Formula  Space group  System  Theory  Remark  a_iso(²⁷Al) [MHz]  ²⁷Al anisotropic hyperfine constant b (A∥ = a + 2b) [MHz]
wurtzite AlN  P63mc  Si on Al's site next to a vacancy of Al, charge -1, spin 1/2, about C1 symmetry, nucleus: Al with 4 N at 1.89 to 1.90 Å, 4.62 Å from the atom with the most spin  HSE  the isotropic part lacks core polarization  5.34  1.07